Calculated properties

At the r2SCAN level, In$_7$PAs$_6$ (R3m) (+1% strain applied along the [11$\bar{2}$0] axis) shows an energy relative to the unstrained cell of 0.688 meV/atom and a uniaxial stress, positive in tension of 0.780 GPa.
At the r²SCAN+SOC level, Ga$_3$AlN$_3$As (P3m1) (shear strain of +3.6% between the [1$\bar{1}$00] and [11$\bar{2}$0] directions) (remark: doubtful) shows an energy relative to the unstrained cell of 3.657 meV/atom.
According to r2SCAN, CsRbK$_2$Au$_2$Sb$_2$ (Pm) (-1.5% (001) biaxial strain, out-of-plane dimension fixed) has an energy relative to the unstrained cell of 1.880 meV/atom and a mean in-plane stress, positive in tension of -0.560 GPa.
According to mBEEF, LiSn2I5 (C2) (+2% uniaxial strain along [100], other dimensions held) (remark: doubtful: the cell may not be fully relaxed) has an energy relative to the unstrained cell of 0.673 meV/atom.
At the SCAN level, BaCa$_2$P$_2$ (P$\bar{3}$m1) (uniaxial ε_[11$\bar{2}$0] = +3%, ε$_⊥$ = 0) shows an energy relative to the unstrained cell of 7.117 meV/atom and a uniaxial stress, positive in tension of 2.268 GPa.
At the SevenNet-l3i5 (machine-learned potential) level, MgCd$_2$S$_2$Te (P3m1) (ε$_{biax}$ = +4.5% in the (0001) plane) shows an energy relative to the unstrained cell of 26.14 meV/atom and a mean in-plane stress, positive in tension of 3.157 GPa.
At the CHGNet 0.3.0 (machine-learned potential) level, Zn$_5$Se$_3$STe (Cm) (ε$_{biax}$ = -1% in the (001) plane) shows an energy relative to the unstrained cell of 0.748 meV/atom and a mean in-plane stress, positive in tension of -0.509 GPa.
At the r²SCAN+D3(BJ)+SOC level, α-As$_2$Te$_3$ (C2/m) (uniaxial ε_[001] = -4.5%, ε$_⊥$ = 0) shows an energy relative to the unstrained cell of 9.020 meV/atom and a uniaxial stress, positive in tension of -2.311 GPa.